First-principles data

| crystal | space group | system | functional | remark | result |
|---|---|---|---|---|---|
| Pb2SrS3 | #71 | - | r²SCAN+rVV10 | doubtful | electron effective mass 0.27 electron masses |
| infinite-layer LaNiO2 | - | biaxially strained by -2% in the (100) plane | DFT (PBEsol) | - | magnetic moment 0.0 μB per atom |